transition-state theory on r2SCAN+rVV10 run on a-Si3N4 surface bearing 4.3 NH2 groups and 4.3 NH groups per nm², bis(ethylbenzene)molybdenum adsorbed on a full inhibitor layer of acetic acid (bound by AcOH + NH2* → C2H3O2* + NH3; 4.3 per nm²), less one molecule per cell,, 1.16 nm² supercell (remark: not checked against measurements; one patch of a glass that a learned potential made; the slab has a lower form; with estimated vibrations) finished: activation energy of non-dissociative desorption at 250 °C (Arrhenius) = 0.96 eV, log10(ν_des / s⁻¹) for desorption of the intact molecule at 250 °C = 18.4, 150 °C rate constant for desorption as the intact molecule, as log10(k/s⁻¹) = 7.0, 250 °C rate constant for desorption as the intact molecule, as log10(k/s⁻¹) = 9.2, 350 °C rate constant for desorption as the intact molecule, as log10(k/s⁻¹) = 10.7
transition-state theory on ωB97M-V//r2SCAN+rVV10 run on amorphous SiO2 dried to 1.4 free OH per nm², with strained Si atoms exposed, Mo(CO)6 adsorbed, 1.45 nm² supercell (remark: not checked against measurements; one patch of a glass that a learned potential made; the slab has a lower form) finished: activation energy of non-dissociative desorption at 250 °C (Arrhenius) = 0.60 eV, 150 °C rate constant for desorption as the intact molecule, as log10(k/s⁻¹) = 10.1, 250 °C rate constant for desorption as the intact molecule, as log10(k/s⁻¹) = 11.5, 350 °C rate constant for desorption as the intact molecule, as log10(k/s⁻¹) = 12.4, 450 °C rate constant for desorption as the intact molecule, as log10(k/s⁻¹) = 13.0